Simulation summary

methylated a-SiO2 (SiOCH model) with 2.8 Si-CH3 and 1.4 OH per nm², reaction MoF6 → MoF5* + F* (opening one of the surface's Si-O bonds), cell footprint 1.45 nm² | r²SCAN+rVV10 (remark: this method missed its lab check on barriers; one patch of a glass that a learned potential made; the slab may have a lower form) | activation energy Ea referenced to the adsorbed state: 0.89 eV | ETS relative to the separated reactants: 0.36 eV